CoSi2 (Fm-3m), F migration by the interstitial mechanism, at the highest saddle for diffusion in three dimensions, F next to 1 Si and 1 Co by r2SCAN => shortest fluorine-silicon distance 1.70 Å, shortest fluorine-cobalt distance 1.91 Å, separation of the fluorine atom from the closest ideal F-neighboring silicon lattice site 1.17 Å, F jump distance 1.51 Å